First-principles data

formula; symmetry; method; bulk modulus [GPa]
LiTi4O8; Cm, No. 8; DFT-r2SCAN; 187